{"compound": "gaseous RuF2Cl2", "system": "name: dichlorodifluororuthenium", "method": "binary-encounter-Bethe (BEB) theory on G0W0 levels//ωB97X-D3(BJ)", "remark": "not checked against measurements; a ground state's spin is unsure", "total electron-impact ionization cross section at 100 eV [Å²]": 13.6, "total electron-impact ionization cross section at 200 eV [Å²]": 11.4, "total electron-impact ionization cross section at 500 eV [Å²]": 7.03, "total electron-impact ionization cross section at 1000 eV [Å²]": 4.35}
{"compound": "gaseous AlH3(CO)", "system": "name: carbonyltrihydridoaluminium", "method": "binary-encounter-Bethe (BEB) theory on G0W0 levels//ωB97X-D3(BJ)", "remark": "not checked against measurements", "total electron-impact ionization cross section at 100 eV [Å²]": 6.89, "total electron-impact ionization cross section at 200 eV [Å²]": 5.33, "total electron-impact ionization cross section at 500 eV [Å²]": 3.08, "total electron-impact ionization cross section at 1000 eV [Å²]": 1.86}
{"compound": "gaseous SnBr4", "system": "name: tin tetrabromide", "method": "binary-encounter-Bethe (BEB) theory on G0W0 levels//ωB97X-D3(BJ)", "remark": "not checked against measurements", "total electron-impact ionization cross section at 100 eV [Å²]": 18.5, "total electron-impact ionization cross section at 200 eV [Å²]": 13.7, "total electron-impact ionization cross section at 500 eV [Å²]": 7.58, "total electron-impact ionization cross section at 1000 eV [Å²]": 4.48}
{"compound": "gaseous Si(CF3)2", "system": "name: bis(trifluoromethyl)silicon", "method": "binary-encounter-Bethe (BEB) theory on G0W0 levels//ωB97X-D3(BJ)", "remark": "not checked against measurements", "total electron-impact ionization cross section at 100 eV [Å²]": 12.8, "total electron-impact ionization cross section at 200 eV [Å²]": 11.5, "total electron-impact ionization cross section at 500 eV [Å²]": 7.55, "total electron-impact ionization cross section at 1000 eV [Å²]": 4.79}